DFT results

## Zn₃In₃Si₂TaO₁₄ (#150)
MACE-MPA-0 (machine-learned potential) results
atomic volume: 12.8 Å³/atom

## V2WO8 (P1), Cm order with 20% unlike pairs
PBEsol results
atomic volume: 12.8 Å³/atom

## CrGaF₆ (#148)
MACE-MPA-0 (machine-learned potential) results
atomic volume: 12.9 Å³/atom

## Nb5V2 (I4/mmm), -2.4% biaxial strain in the (001) plane
PBEsol results
atomic volume: 15.9 Å³/atom

## CdHg2S2Se (Cmc21), at 1.5 GPa
GAM results
atomic volume: 28.3 Å³/atom

## In₂Ga₃P₂Sb₃ (#160)
r²SCAN results
atomic volume: 27.7 Å³/atom

## Co₃Pt (#139), under uniaxial strain of -1.5% in the [001] direction
MACE-MPA-0 (machine-learned potential) results
atomic volume: 12.2 Å³/atom

## Pb₂SnHg₂Se₅ (#160)
SevenNet-l3i5 (machine-learned potential) results
atomic volume: 27.3 Å³/atom